Simulation summary

## [Rh(C2H4NO2)(H2O)4]²⁺ in aqueous solution, octahedral, singlet, ligand bound by 1 amine N and 1 carboxyl O; ligand, in any protonation state: glycinate
ωB97M-V/SMD//B3LYP-D4 with no outer waters results
orbital energy of the HOMO: -10.645 eV
LUMO energy level (E_LUMO, potentially a diffuse state): -0.243 eV
continuum solvation energy: -1034.3 kJ mol⁻¹
magnitude of the dipole moment with the center of mass as origin: 18.86 D